DFT results

monoclinic Lu2OsIr3B4 (space group C2) was studied in DFT (r2SCAN), where its shear modulus equals 36 GPa and its Young's modulus equals 102 GPa.